Q: What does PBEsol give for AgAl3 (Pm-3m, cubic) (on the lattice of Pt3Ag)?
A: The bulk modulus is 126 GPa.

Q: What does PET-OMat-S (machine-learned potential) give for C2Si (P3m1, trigonal) (remark: without LO-TO splitting)?
A: The highest zone-center phonon frequency is 1094 cm⁻¹.